Calculated properties

Task: estimate the WC result for intermetallic Ba2Pd4AuBi3 (space group P-4m2).
Answer: calculated band gap Eg 0.00 eV

Task: estimate the HSE06@PBE result for PbGe3O8 (space group C2/m) (on the lattice of SnGe3O8).
Answer: calculated band gap Eg 2.61 eV

Q: What does HSE06@PBE give for Na3Cl2Br (space group P-3m1)?
A: The calculated band gap Eg is 5.45 eV.

Task: estimate the HSEsol result for intermetallic WMo2Ni (space group R-3m) (on the lattice of NbMo2Ni).
Answer: calculated band gap Eg 0.00 eV

Task: estimate the HSE06 hybrid DFT result for the barium lead titanium oxide BaPbTi2O6 (space group Amm2).
Answer: calculated band gap Eg 3.49 eV

Q: What does HSE06 hybrid DFT give for Bi3SbV4O16 (space group P2) (+1.6% biaxial strain in the (100) plane, other dimensions held)?
A: The calculated band gap Eg is 3.12 eV.

Q: What does SCAN give for intermetallic ScMnRh2 (space group P4/mmm)?
A: The calculated band gap Eg is 0.00 eV.

Task: estimate the HSE06 hybrid DFT result for the strontium selenide SrSe2 (space group Pnnm).
Answer: calculated band gap Eg 2.47 eV

Task: estimate the HSE06 hybrid DFT result for Ca2BiScS5 (space group Cmc21) (at 6 GPa).
Answer: calculated band gap Eg 2.67 eV

Task: estimate the LC-ωPBE result for Ga2MgSiAs4 (space group Ama2).
Answer: calculated band gap Eg 5.35 eV

Task: estimate the HSE06 hybrid DFT result for kesterite CZTS.
Answer: calculated band gap Eg 1.48 eV

Task: estimate the HSE06+D3(BJ) result for ordered Zr0.5Ti0.5Se2 (space group P2/m) (-3% uniaxial strain along [010], other dimensions held).
Answer: calculated band gap Eg 0.00 eV